DFT results

r2SCAN+rVV10 run on tetragonal ThRu2Ge2 (space group I4/mmm, no. 139), (100) slab, 8.5 Å film finished: work function Φ = 4.31 eV
DFT (PBE) run on rhombohedral Li2ClI (space group R-3m, no. 166), neutral missing I atom, 28-atom cell, from the pure elements finished: energy of formation = 3.17 eV